Computed values

monoclinic Y6BiAs3S2 (C2/m, No. 12) | r2SCAN meta-GGA | V_zz(Bi): 5.25 ×10²¹ V/m² | (V_xx − V_yy)/V_zz at the Bi site: 0.41 | unsigned quadrupole coupling constant (QCC) of Bi: 53.6 MHz | highest Bi NQR frequency: 8.81 MHz | V_zz(S): 0.73 ×10²¹ V/m² | (V_xx − V_yy)/V_zz at the S site: 0.60
orthorhombic Tl3NbO4 (Imm2, No. 44) | r2SCAN meta-GGA | V_zz(Nb): 4.15 ×10²¹ V/m² | (V_xx − V_yy)/V_zz at the Nb site: 0.96 | unsigned quadrupole coupling constant (QCC) of Nb: 32.1 MHz | highest Nb NQR frequency: 4.93 MHz
BaAg2SbCl8 (P-1) | r2SCAN+rVV10 | V_zz(Sb): 4.01 ×10²¹ V/m² | (V_xx − V_yy)/V_zz at the Sb site: 0.48 | unsigned quadrupole coupling constant (QCC) of Sb: 52.7 MHz | highest Sb NQR frequency: 15.2 MHz
SrAgAs (I41md) | r2SCAN+rVV10 | V_zz(As): -10.0 ×10²¹ V/m² | (V_xx − V_yy)/V_zz at the As site: 0.26 | unsigned quadrupole coupling constant (QCC) of As: 75.4 MHz | highest As NQR frequency: 38.2 MHz